## monoclinic ordered Hg0.5Zn0.5Se [C2/m]
r²SCAN+D3(BJ) results
cell volume per atom: 22 Å³ per atom